MoF4 (I4/mmm) / r²SCAN+U+rVV10 / theoretical density: 4.56 g/cm3
spinel Mg2SiO4 / r²SCAN / theoretical density: 3.57 g/cm3 / cohesive energy of the solid: 5.80 eV atom⁻¹ [measured: density 3.548 g/cm³ (γ-spinel)]
Co2B6O12ClF2N (R3) / r²SCAN+U+rVV10 / theoretical density: 3.10 g/cm3 / formation energy ΔE_cp relative to the most competing phases: 47 meV atom⁻¹
Heusler InTiPd2 / r²SCAN / theoretical density: 9.51 g/cm3 / formation energy ΔE_cp relative to the most competing phases: -26 meV atom⁻¹ / cohesive energy of the solid: 4.44 eV atom⁻¹ / DOS at the Fermi level: 0.84 per eV per atom
HfSr3O5 (P4/nmm) / r²SCAN / theoretical density: 5.26 g/cm3 / formation energy ΔE_cp relative to the most competing phases: 142 meV atom⁻¹ / cohesive energy of the solid: 6.09 eV atom⁻¹
CrSi3 (C2/m) / r²SCAN / theoretical density: 3.91 g/cm3 / formation energy ΔE_cp relative to the most competing phases: 105 meV atom⁻¹ / cohesive energy of the solid: 4.47 eV atom⁻¹ / DOS at the Fermi level: 0.14 per eV per atom
BaNaB11C (P4mm) / r²SCAN+rVV10 / theoretical density: 3.35 g/cm3 / cohesive energy of the solid: 6.07 eV atom⁻¹
Mg5Se3S2 (P63/mmc) / r²SCAN+rVV10 / theoretical density: 3.65 g/cm3 / formation energy ΔE_cp relative to the most competing phases: 36 meV atom⁻¹ / cohesive energy of the solid: 3.86 eV atom⁻¹